Computed values

Formula	Space group	Functional	Valence spin splitting [meV]	Valence spin splitting coefficient α [eV Å]	Conduction spin splitting [meV]	Conduction spin splitting coefficient α [eV Å]
C15H11IO4	P-1, No. 2	r²SCAN + SOC	0.00	0.00	0.00	0.00
HfSr4O6	R-3c, No. 167	r²SCAN + SOC	0.00	0.00	0.00	0.00
Sn2K2RbCl7	Imm2, No. 44	r²SCAN + SOC	8	0.32	110	1.4
PaKP2	R-3m, No. 166	r²SCAN + SOC	0.00	0.00	0.00	0.00